Calculated properties

According to r2SCAN+SOC, a neutral gold antisite on the tin site (Au_Sn) (next to 4 Au and 8 Pd) in tetragonal Pd7Au6Sn3 (P4/mmm, no. 123) (pure-element reservoirs, 32-atom supercell) (remark: doubtful: it includes the strain energy of another functional's geometry) has a formation energy of 0.6 eV. According to r2SCAN+D3(BJ)-ATM, a neutral aluminum vacancy (V_Al) in hexagonal Sc3AlN2 (P6_3/mmc, no. 194) (pure-element reservoirs, 48-atom supercell) has a formation energy of 2.3 eV. According to DFT-r2SCAN, a neutral aluminum vacancy (V_Al) (site 1 of 4) in monoclinic In3GaAl4As8 (Pm, no. 6) (pure-element reservoirs, 32-atom supercell) has a formation energy of 4.3 eV. At the optB88-vdW level, the orthorhombic VNbO4 (1 0 0) surface (Cmm2, no. 35) (thickness t = 9.9 Å) shows a density of states within about 0.2 eV of the Fermi level of 0.395 states/eV per atom, a spin polarisation near the Fermi level of 38.88 % and a largest spin moment on one atom of 1.827 μB. At the SCAN+rVV10 level, Mg2ZnS2Se (Cmc21) (remark: doubtful: it includes the strain energy of another functional's geometry) shows a formation energy of -1.4 eV per atom. At the DFT-r2SCAN level, lead at the indium position (Pb_In) in cubic HInO2 (P2_13, no. 198) (substitution level 1/8) shows a substitution energy of 2.6 eV. At the SevenNet-l3i5 (machine-learned potential) level, orthorhombic VTiSi4 (F222, no. 22) (remark: without LO-TO splitting) shows a highest zone-center phonon of 447 cm⁻¹. At the MACE-MPA-0 (machine-learned potential) level, a neutral selenium antisite on the thallium site (Se_Tl) in tetragonal TlCuSe (P4/nmm, no. 129) (pure-element reservoirs, 24-atom supercell) (remark: doubtful: it includes the strain energy of another functional's geometry) shows a formation energy of 0.5 eV. At the DFT-HSE06 level, a (001) film of Sc4TiSb5 (≈14-Å-thick layer, film plane {100} in the underlying cubic frame, outermost Sc exchanged for Zr) shows a computed band gap of 0.0 eV. At the DFT-PBEsol level, tetragonal HfNb2Mo (P4/mmm, no. 123) shows an elastic Debye temperature of 282.9 K. At the DFT-r2SCAN level, the tetragonal NbRh8 (0 0 1) surface (I4/mmm, no. 139) (thickness t = 5.7 Å) shows a work function of 4.8 eV. According to DFT-r2SCAN, Ru2IrCuAl2 (P4/mmm) has a lattice constant a of 2.964 Å and a lattice constant c of 8.965 Å. According to DFT-PBEsol, Sn substituting for Ga in a sheet of Ni3GaTe2 (25% Sn) has a density of states within about 0.4 eV of the Fermi level of 0.618 states/eV per atom. At the DFT-r2SCAN level, the (0001) surface of Mn2Ga2Si (P-3m1) (10.0 Å film) shows a surface energy of 1.5 J/m². At the DFT-r2SCAN level, CaSc2In3 (P4/mmm) shows a volume of 24 Å³ per atom. According to optB88-vdW, the tetragonal Ru4PdSi5 (1 1 0) surface (P4/mmm, no. 123) (thickness t = 4.1 Å) (remark: doubtful) has a density of states within about 0.2 eV of the Fermi level of 0.561 states/eV per atom.